tetragonal WBaS4 in I4_1/a, No. 88 was studied in r²SCAN+rVV10, where its in-plane electron effective mass m*ab equals 1.4 m_0 and its electron effective mass me* along the c direction equals 2.8 m_0.
Within r²SCAN+rVV10, Ca3Cu2Br8 in C2/m is found to have an electron m* (∥ b) of 0.38 m_0, a me* along [10−1] of 0.67 m_0 and an effective mass of electrons at an angle of 23° to the normal of the ab plane of 0.79 m_0.
C5H6AgNO3 in P21/c was studied in r²SCAN+rVV10, where its me* at 10° from [10−1] equals 2.3 m_0, its electron effective mass at 29° from the normal to the bc plane equals 4.8 m_0 and its electron m* (∥ b) equals 5.6 m_0.
Within r²SCAN+U, trigonal CrCmTeO6 in P-31c, No. 163 is found to have an in-plane electron effective mass m*ab of 0.50 m_0 and an electron effective mass me* along the c direction of 0.84 m_0.
rhombohedral TiSc3Li3Se8 in R-3m, No. 166 was studied in r²SCAN, where its in-plane electron effective mass m*ab equals 0.94 m_0 and its electron effective mass me* along the c direction equals 2.8 m_0.
Within r²SCAN+rVV10, orthorhombic Bi3CsSe5 in Pnma, No. 62 is found to have an electron effective mass me* along the c direction of 0.11 m_0 and an electron m* (∥ b) of 0.29 m_0.
SrSmCuSe3 in Cmcm was studied in r²SCAN+rVV10, where its electron m* (∥ a) equals 0.35 m_0, its electron m* (∥ b) equals 1.0 m_0 and its electron effective mass me* along the c direction equals 1.0 m_0.
Within r²SCAN+rVV10, monoclinic IrTlCl6 in C2, No. 5 is found to have a me* at 16° from [101] of 1.0 m_0, a me* at 12° from [10−1] of 1.6 m_0 and an electron m* (∥ b) of 3.9 m_0.
Within r²SCAN+rVV10, ZrHSeCl in R3m is found to have an in-plane electron effective mass m*ab of 1.6 m_0 and an electron effective mass me* along the c direction of 0.78 m_0.
monoclinic IrLiNa2O4 in P2/m, No. 10 was studied in r²SCAN, where its electron m* (∥ b) equals 4.7 m_0, its me* at 7° from [101] equals 11 m_0 and its me* at 3° from [10−1] equals 30 m_0.
Within r²SCAN, beta-strontium imide is found to have an electron effective mass me* along the c direction of 0.54 m_0, an electron m* (∥ b) of 0.70 m_0 and an electron m* (∥ a) of 0.74 m_0.
Within r²SCAN, tetragonal CuFr2F6 in I4/mmm, No. 139 is found to have an in-plane electron effective mass m*ab of 15 m_0 and an electron effective mass me* along the c direction of 11 m_0.
Within r²SCAN, ErWB4 in Pbam is found to have an electron effective mass me* along the c direction of 0.39 m_0, an electron m* (∥ a) of 0.49 m_0 and an electron m* (∥ b) of 0.77 m_0.
Ag2CoMnCl6 in R3 was studied in r²SCAN+U, where its in-plane electron effective mass m*ab equals 14 m_0.
HgNb2O6 in C2/m was studied in r²SCAN, where its me* at 14° from [10−1] equals 0.51 m_0, its electron m* (∥ b) equals 1.6 m_0 and its me* at 10° from [101] equals 1.9 m_0.
monoclinic Re2AgRbO8 in C2/m, No. 12 was studied in r²SCAN, where its electron m* (∥ b) equals 2.4 m_0, its electron m* at 16° relative to the a axis equals 3.7 m_0 and its effective mass of electrons at an angle of 16° to the normal of the ab plane equals 6.1 m_0.
Within r²SCAN, rhombohedral Pt3Cd2O8 in R-3m, No. 166 is found to have an in-plane electron effective mass m*ab of 1.2 m_0 and an electron effective mass me* along the c direction of 1.3 m_0.
monoclinic AlAgTeS in Cc, No. 9 was studied in r²SCAN+rVV10, where its effective mass of electrons at an angle of 26° to the normal of the ab plane equals 0.18 m_0, its electron m* at 26° relative to the a axis equals 0.20 m_0 and its electron m* (∥ b) equals 0.20 m_0.
Within r²SCAN, rhombohedral WNa3O3F3 in R3, No. 146 is found to have an in-plane electron effective mass m*ab of 2.4 m_0 and an electron effective mass me* along the c direction of 6.9 m_0.
Within r²SCAN+U, tetragonal Mn2PbF8 in I-42m, No. 121 is found to have an in-plane electron effective mass m*ab of 1.8 m_0 and an electron effective mass me* along the c direction of 2.1 m_0.
Within r²SCAN, LiY2AgSe4 in P2/m is found to have an electron m* (∥ b) of 0.53 m_0, an effective mass of electrons at an angle of 8° to the normal of the ab plane of 0.67 m_0 and an electron m* at 8° relative to the a axis of 0.85 m_0.
Within r²SCAN+rVV10, monoclinic N2TeSe2 in C2/m, No. 12 is found to have an electron m* (∥ a) of 0.14 m_0 and an electron m* (∥ b) of 0.14 m_0.
C12H7N2O7Pr in Cc was studied in r²SCAN+rVV10, where its electron m* (∥ b) equals 1.7 m_0 and its electron effective mass me* along the c direction equals 2.2 m_0.
Within r²SCAN, Cs2NaNbOF5 in I4mm is found to have an in-plane electron effective mass m*ab of 28 m_0 and an electron effective mass me* along the c direction of 14 m_0.
Within r²SCAN, TbHo2TmN4 in P2/m is found to have an electron m* (∥ b) of 0.18 m_0, a me* at 2° from [10−1] of 0.19 m_0 and a me* at 2° from [101] of 0.20 m_0.
Within r²SCAN+U, monoclinic MoCrSr2O6 in P2_1/c, No. 14 is found to have an electron m* (∥ b) of 0.51 m_0, an electron m* (∥ a) of 0.56 m_0 and a conduction-band effective mass normal to the (001) plane of 30 m_0.
Within r²SCAN+U, orthorhombic nickel manganite (NiMn2O4) in Fdd2, No. 43 is found to have an electron effective mass me* along the c direction of 0.93 m_0, an electron m* (∥ a) of 1.2 m_0 and an electron m* (∥ b) of 5.1 m_0.
Within r²SCAN+rVV10, SeS in Fddd is found to have an electron m* (∥ b) of 0.71 m_0, an electron effective mass me* along the c direction of 0.93 m_0 and an electron m* (∥ a) of 1.2 m_0.
monoclinic Cs2Mg(SCN)4·2H2O in C2/c, No. 15 was studied in r²SCAN+rVV10, where its electron effective mass at 7° from the normal to the bc plane equals 1.1 m_0, its electron m* (∥ b) equals 1.5 m_0 and its electron mass 7° off the c-axis equals 12 m_0.
monoclinic C2H12CuN8O8 in C2/c, No. 15 was studied in r²SCAN+rVV10, where its electron effective mass me* along the c direction equals 3.4 m_0, its electron m* (∥ b) equals 23 m_0 and its electron effective mass perpendicular to the bc plane equals 30 m_0.
Within r²SCAN+rVV10, orthorhombic MgCl2·4H2O in Pbcn, No. 60 is found to have an electron m* (∥ b) of 0.42 m_0, an electron effective mass me* along the c direction of 0.44 m_0 and an electron m* (∥ a) of 0.48 m_0.
Within r²SCAN+U, orthorhombic V2MnCs2O6Br2 in Cmm2, No. 35 is found to have an electron m* (∥ a) of 10 m_0 and an electron m* (∥ b) of 26 m_0.